We ran r²SCAN+U on NiBiSr₂O₆ in I4/m (temp. 300 K) and found that its median mean free path Λ of thermal energy carriers is 6.7 nm, its thermal-conductivity-weighted median phonon group velocity is 2.4 km s⁻¹ and its median phonon scattering time for heat-carrying modes is 2.8 ps. We ran r²SCAN with spin–orbit coupling on Ba₈As₅F in I4̄ (remark: The undoped crystal's own electrons and holes change the coefficient by 10 μV/K or more up to 10¹⁸ per cm³ at 900 K, and the second set's often at heavier doping and lower temperature too. Those values hang on the gap, and on giving electrons and holes the same relaxation time. r2SCAN usually makes a gap too narrow. HSE06 gives these bands a gap of 1.40 eV) and found that its intrinsic carrier density at 600 K is 1.3e+15 cm^-3 and its intrinsic carrier density at 900 K is 1.3e+17 cm^-3. When NaFe₂HP₂O₈ in P1̄ (temp. 300 K) is calculated with r²SCAN+U, the lattice thermal conductivity is 1.2 W/(m·K), the phonon thermal conductivity of the isotopically pure crystal is 1.2 W/(m·K), the lattice thermal conductivity κL for 100 nm grains is 1.1 W/(m·K), the lattice heat diffusivity is 0.59 mm²/s, the CV per unit volume is 2.06 MJ/(m³ K) and the heat-capacity-weighted mean anharmonic linewidth relative to frequency (%) is 5.7. When PrSF in P4/nmm is calculated with DFT-r2SCAN, the static εr is 14.9.